Calculated properties

A (10-10)-oriented surface of HfZr (space group No. 187) was studied in r²SCAN, where its surface energy equals 1.9 J/m².

Cu11Mn13O32 (space group No. 155) was studied in r²SCAN+U, where its energy of formation equals -1.5 eV per atom.

GaVO4 (space group No. 63) was studied in harmonic phonons in HSE06 (as a correction to r²SCAN's), where its root-mean-square displacement of O along one axis at 298 K by HSE06 equals 0.08 Å and its mean frequency of O's phonons by HSE06 equals 471 cm⁻¹.

Within r²SCAN, V6GeC3 (space group No. 11) is found to have an energy of formation of -0.5 eV per atom.

LaRh3B2 (space group No. 191) (spin-orbit: if heavy) was studied in r²SCAN, where its logarithmic mean energy of the phonons that couple in r2SCAN, with any correction for spin-orbit coupling equals 14.7 meV, its London penetration depth without defects in r2SCAN, with any correction for spin-orbit coupling equals 52 nm, its coherence length without defects in r2SCAN, with any correction for spin-orbit coupling equals 63 nm, its spread of the superconducting gap over the Fermi surface in r2SCAN, with any correction for spin-orbit coupling equals 74 % and its product of λ and the phonons' mean square energy equals 530 meV².

Within Boltzmann equation in PET-MAD, on a structure that the potential relaxed and DFT didn't, Al4GeO8 (space group No. 12) (temperature: 300, grain: 20) is found to have a mean lattice thermal conductivity in grains of 20 nm at 300 K by the Boltzmann equation in a learned potential of 9.55 W/(m K).

LaMgNi2Ge2 (space group P-3m1) was studied in a learned potential, harmonic, on a structure that the potential relaxed and DFT didn't, where its lowest optical phonon at Γ (negative if imaginary) by a learned potential equals 85 cm⁻¹, its highest phonon at Γ without the LO shift by a learned potential equals 306 cm⁻¹, its lowest phonon among the waves that double the cell (negative if imaginary) by a learned potential equals 59 cm⁻¹, its most imaginary phonon (negative, or 0 if there is none) by a learned potential equals 0 cm⁻¹, its top of the phonon spectrum by a learned potential equals 315 cm⁻¹ and its mean phonon frequency by a learned potential equals 166 cm⁻¹.

ferroelectric orthorhombic HfO2 was studied in Meep, on r²SCAN with the gap of HSE06, where its wire-grid extinction ratio at 193 nm equals 1.8 dB and its wire-grid transmittance at 193 nm equals 81 %.

Within r²SCAN, 1T-MoS2 (space group No. 164) is found to have a ratio of the second-greatest to the greatest of the three principal plasma energies of 1, a share of sunlight that a flat surface absorbs of 53 %, a transmittance of daylight through a film 10 nm thick of 55 %, a plasmonic quality −ε1/ε2 at 633 nm of 0.04, a reflectance at 633 nm of 42 % and a contrast of the reflectance between polarisations at 633 nm of 29 points.

Within a model fitted to full electron-phonon transport (PBEsol, on bands fitted to HSE06's), cubic spinel CdIn2O4 is found to have a best power factor with electrons, as a mean over directions, by a model fitted to full matrix elements of 4.6 μW/(cm K²).

Within AMSET without the carriers' screening of phonons (r²SCAN's bands fitted to HSE06's, with spin-orbit coupling), 1T-GeS2 (space group No. 164) is found to have a share of polar phonons in the pure crystal's scattering of electrons at 900 K of 88 %, a ratio of the best axis's peak power factor with electrons at 900 K by AMSET to the worst axis's at that doping of 14.3, a peak power factor with electrons at 900 K by AMSET along the best axis of 42.9 μW/(cm K²), a conductivity with 10¹⁹ electrons per cm³ at 900 K by AMSET of 28 S/cm and a mobility with 10¹⁹ electrons per cm³ at 900 K by AMSET of 17 cm²/(V s).

Within r²SCAN+rVV10, Pr4AsSe3 (space group No. 139) is found to have a bulk modulus of 78 GPa.